Calculated properties

Ta4WRu3 [P4/mmm]
functional: MACE-MPA-0 (machine-learned potential)
formation energy: -0.30 eV/atom

TlHCl₂ [R-3m, #166]
functional: DFT-PBEsol
formation energy: -0.76 eV/atom

Al₅P₂As₂Sb [R3m, #160]
functional: DFT-HSE06
formation energy: -0.56 eV/atom

Ru₂NiAl₃ [P4/mmm, #123]
functional: OFR2
formation energy: -0.68 eV/atom

AgCd₂GaSe₄ [I-42m, #121]
functional: OFR2
formation energy: -0.57 eV/atom

ZrPt₃S₈ [P-3m1, #164]
functional: DFT-HSE06
remark: doubtful: it includes the strain energy of another functional's geometry
formation energy: -0.76 eV/atom

Sc₂ZrN₃ [I4/mmm, #139]
functional: SevenNet-l3i5 (machine-learned potential)
formation energy: -1.91 eV/atom

ZrVSn [P4/nmm, #129]
functional: DFT (LDA)
formation energy: -0.33 eV/atom

Cd₃Al₃SbAs₂Se₃ [Cm, #8]
functional: DFT-PBEsol
formation energy: -0.46 eV/atom

TaNiGa [P-62m, #189]
functional: SCAN
remark: doubtful: it includes the strain energy of another functional's geometry
formation energy: -0.39 eV/atom

PbGaAlSe4 [P4/nbm]
functional: DFT (LDA)
remark: doubtful: it includes the strain energy of another functional's geometry
formation energy: -0.64 eV/atom

AgIn₂PS₂ [I-4m2, #119]
functional: DFT-PBEsol
formation energy: -0.34 eV/atom

Hf₃IrAl₃Si₂ [P-62m, #189]
functional: DFT-r2SCAN
formation energy: -0.76 eV/atom

defect chalcopyrite manganese gallium selenide
functional: DFT-r2SCAN
remark: doubtful: it includes the strain energy of another functional's geometry
formation energy: -0.78 eV/atom

chalcopyrite MgGeSb₂
functional: DFT-r2SCAN
formation energy: -0.13 eV/atom

Hf2Pt2GaSb [I-42d]
functional: DFT-r2SCAN
formation energy: -1.08 eV/atom

LiCuS [P63/mmc]
functional: DFT (LDA)
remark: doubtful: it includes the strain energy of another functional's geometry
formation energy: -0.79 eV/atom

AlTe [P63/mmc]
functional: DFT (LDA)
formation energy: -0.22 eV/atom

Hf₂Sn [P6₃/mmc, #194]
functional: DFT-PBEsol
formation energy: -0.36 eV/atom

SrMg₂H₆ [P-31m, #162]
functional: DFT-PBEsol
formation energy: -0.32 eV/atom

Au3AsS4 [Pmn21]
functional: DFT (LDA)
remark: doubtful: it includes the strain energy of another functional's geometry
formation energy: 0.01 eV/atom

Sn₅Ge₂Si₃ [Imm2, #44]
functional: BEEF-vdW
formation energy: 0.14 eV/atom

Ba₂Mg₃Ag [R-3m, #166]
functional: N12
formation energy: -0.03 eV/atom

PtSSe [P-3m1]
functional: DFT-r2SCAN
remark: doubtful: it includes the strain energy of another functional's geometry
formation energy: -0.44 eV/atom

TaAu₃ [Pmmn, #59]
functional: PET-OMat-S (machine-learned potential)
formation energy: -0.04 eV/atom

SrCaZn₄Bi₄ [C2/m, #12]
functional: DFT-HSE06
formation energy: -0.40 eV/atom

LuZnNO [P4/mmm, #123]
functional: r²SCAN+rVV10
formation energy: -1.88 eV/atom

BaCaY₄O₈ [F-43m, #216]
functional: BEEF-vdW
formation energy: -3.43 eV/atom

SrPd2GeP [I4mm]
functional: DFT-r2SCAN
formation energy: -0.83 eV/atom

Sc3AsS2 [P-3m1]
functional: DFT (LDA)
formation energy: -1.92 eV/atom

LaZnGa₃ [I4mm, #107]
functional: rVV10
formation energy: -0.48 eV/atom

nickel metavanadate [C2/m, #12]
functional: rMS-RPBEl
remark: doubtful: it includes the strain energy of another functional's geometry
formation energy: -1.84 eV/atom